Calculated properties

crystal, space group, functional, result
BiCoPaO5, C2/c, r2SCAN+U, ⟨q_Bader⟩(Bi) 1.97 e; ⟨q_Bader⟩(Co) 1.35 e; ⟨q_Bader⟩(Pa) 2.95 e; ⟨q_Bader⟩(O) -1.25 e
Ti6C2O3N, C2/m, r2SCAN, ⟨q_Bader⟩(Ti) 1.73 e; ⟨q_Bader⟩(C) -2.06 e; ⟨q_Bader⟩(O) -1.47 e; ⟨q_Bader⟩(N) -1.86 e